First-principles data

crystal  space group  system  functional  remark  extrinsic diffusion activation energy (fixed vacancy concentration) [eV]
rhodium silicide  Pnma, no. 62  vacancy-assisted molybdenum migration, on Rh's site, paired with a vacancy of Rh, axes b < a < c  RPBE on r2SCAN geometries  the same calculation in r2SCAN missed its lab check; an upper bound  2.33
TiSi  Pnma  Pt migration by the vacancy mechanism, on Ti's site, paired with a vacancy of Ti, axes b < c < a  RPBE on r2SCAN geometries  the same calculation in r2SCAN missed its lab check  2.57
dinickel silicide  Pnma, no. 62  vacancy-assisted tin migration, on Ni's site, paired with a vacancy of Ni, axes b < a < c  RPBE on r2SCAN geometries  the same calculation in r2SCAN missed its lab check; an upper bound  0.72
trimolybdenum silicide  Pm-3n, no. 223  vacancy-assisted platinum migration, on Mo's site, paired with a vacancy of Mo  PBEsol on r2SCAN geometries  the same calculation in r2SCAN missed its lab check; an upper bound  1.78
HfB2  P6/mmm  Zn migration by the vacancy mechanism, on Hf's site, paired with a vacancy of Hf  optB86b-vdW on r2SCAN geometries  the same calculation in r2SCAN missed its lab check; may not be converged with the cell's size; an upper bound  5.02
rhodium aluminide  Pm-3m, no. 221  vacancy-assisted manganese migration, on Rh's site, paired with a vacancy of Rh  r²SCAN  this method missed its lab check; an upper bound  3.48
Ni3Si  Pm-3m  Al migration by the vacancy mechanism, on Ni's site, paired with a vacancy of Ni  r²SCAN  this method missed its lab check; an upper bound  1.02
W2C  P-31m  Y migration by the vacancy mechanism, on W's site, paired with a vacancy of W  PBEsol on r2SCAN geometries  the same calculation in r2SCAN missed its lab check  3.04
divanadium nitride  P-31m, no. 162  vacancy-assisted gallium migration, on V's site, paired with a vacancy of V  optB86b-vdW on r2SCAN geometries  the same calculation in r2SCAN missed its lab check  2.36
molybdenum mononitride  Pnma, no. 62  vacancy-assisted platinum migration, on Mo's site, paired with a vacancy of Mo, axes b < c < a  r²SCAN  this method missed its lab check; the perfect host can distort, which makes this less sure; a structure wasn't relaxed in its final electronic state  1.96
titanium silicon carbide  P6_3/mmc, no. 194  vacancy-assisted chromium migration, on Si's site, paired with a vacancy of Si  PBEsol on r2SCAN geometries  the same calculation in r2SCAN missed its lab check  0.83
vanadium aluminum carbide  P6_3/mmc, no. 194  vacancy-assisted chromium migration, on Al's site, paired with a vacancy of Al  PBEsol on r2SCAN geometries  the same calculation in r2SCAN missed its lab check  1.10